Calculated properties

crystal  space group  case  theory  remark  result
wurtzite AlN with Mg and Hf substituting for 25% and 25% of all cations, respectively, and confined to every second (0001) plane  -  variable-cell relaxation to zero stress, Al₂₄Mg₁₂Hf₁₂N₄₈ supercell  LDA  not checked against measurements  cell parameter a 3.274 Å
layered hexagonal AlN alloyed with Li and V (12.5% and 12.5% of the cation sublattice, respectively), flat layers imposed  -  stress-free, Al₃₆Li₆V₆N₄₈ SQS supercell, one configuration  r2SCAN  not checked against measurements  cell parameter a 3.309 Å; cell length c 4.170 Å
Pca2₁ ZrO₂ with 6.25% Sn on the cation sites  -  (111) growth plane, +2% biaxial strain, disorder represented by a single quasi-random Zr₃₀Sn₂O₆₄ supercell  r²SCAN+rVV10  not checked against measurements  cell parameter a 5.338 Å; unit-cell parameter b 5.092 Å; cell length c 5.113 Å
rutile TiO₂–GeO₂ with (101) superlattice ordering  -  fully relaxed P21/c cell, 1/3 cation-plane repeat, ideal rutile coordinate system  r²SCAN+rVV10  not checked against measurements  lattice parameter along the a axis 4.438 Å; b lattice parameter 4.441 Å; unit-cell dimension c 2.909 Å; V_cell/Z 28.67 Å3; max. cell-angle deviation from 90° 0.2 °
ZB GaN containing 16.7% lithium and 16.7% tantalum (cation basis)  -  stress-free, Ga₃₂Li₈Ta₈N₄₈ SQS supercell, one configuration  LDA  not checked against measurements  cell parameter a 4.519 Å
planar-constrained hexagonal h-Al₀.₇₅Sc₀.₂₅N doped with Hf on 6.25% of cation sites and charge-balanced by 2.08% cation vacancies  -  wz (0001) in-plane lattice, ε_∥ = -2%, 1 SQS, Al₃₂Sc₁₂Hf₃N₄₈  r²SCAN+rVV10  not checked against measurements  cell parameter a 3.208 Å; cell length c 4.611 Å
rock-salt MgO co-substituted with 1 Al at Mg sites and 1 N at O sites in 16 formula units  -  lowest-energy config. found, stress = 0, SG I4mm, pseudocubic a ≤ b ≤ c  r²SCAN+rVV10  not checked against measurements  lattice parameter along the a axis 4.180 Å; b lattice parameter 4.184 Å; unit-cell dimension c 4.184 Å; V_cell/Z 18.30 Å3
rock-salt MgO with 2 Ti for Mg and 4 Li for Mg in 16 formula units  -  lowest arrangement found, stress-free, space group C2/m, pseudocubic axes a ≤ b ≤ c  LDA  not checked against measurements  lattice parameter along the a axis 4.130 Å; b lattice parameter 4.130 Å; unit-cell dimension c 4.146 Å; V_cell/Z 17.68 Å3; max. cell-angle deviation from 90° 0.1 °
layered hexagonal (held flat) AlN with Mg on 8.33% of the cation sites and Hf on 8.33% of the cation sites  -  clamped to the wurtzite phase's (0001) plane at -1% biaxial strain, one quasi-random Al40Mg4Hf4N48 cell  LDA  not checked against measurements  cell parameter a 3.123 Å; cell length c 4.466 Å
rock salt AlN with Mg on 25% of the cation sites and Ge on 25% of the cation sites  -  stress-free, one quasi-random Al24Mg12Ge12N48 cell  LDA  not checked against measurements  cell parameter a 4.106 Å
P-substituted zinc blende Al₀.₆₇Sc₀.₃₃N (2.08% of anion sites)  -  stress-free, Al₃₂Sc₁₆PN₄₇ SQS supercell, one configuration  PBEsol  not checked against measurements  cell parameter a 4.553 Å
rock-salt MgO with 2 Sc and 2 Li on Mg sites in a 16-formula-unit supercell  -  lowest-energy config. found, stress = 0, SG C2/m, pseudocubic a ≤ b ≤ c  LDA  not checked against measurements  lattice parameter along the a axis 4.161 Å; b lattice parameter 4.193 Å; unit-cell dimension c 4.193 Å; V_cell/Z 18.29 Å3; max. cell-angle deviation from 90° 0.1 °
S2 W1  P6₃/mmc  2H in Ramsdell notation  optB88-vdW  -  unit-cell edge length a 3.194 Å; cell length c 12.537 Å
8-formula-unit perovskite SrHfO₃ cell containing 1 In and 1 Ta in place of Hf atoms  -  lowest-energy config. found, stress = 0, SG P-1, pseudocubic a ≤ b ≤ c  PBEsol  not checked against measurements  lattice parameter along the a axis 4.058 Å; b lattice parameter 4.066 Å; unit-cell dimension c 4.078 Å; V_cell/Z 67.31 Å3; mean bridging-anion bond angle between neighbouring octahedra 156.5 °; max. cell-angle deviation from 90° 0.4 °
yttrium-doped Al₀.₆₇Sc₀.₃₃N, hexagonal BN-like polymorph with planarity enforced, 16.7% cation-site doping  -  wz (0001) in-plane lattice, ε_∥ = +3%, 1 SQS, Al₂₄Sc₁₆Y₈N₄₈  r2SCAN  not checked against measurements  cell parameter a 3.506 Å; cell length c 4.532 Å
layered hexagonal (held flat) AlN with C on 2.08% of the anion sites and O on 2.08% of the anion sites  -  variable-cell relaxation to zero stress, Al₄₈CN₄₆O supercell  r2SCAN  not checked against measurements  cell parameter a 3.291 Å; cell length c 4.162 Å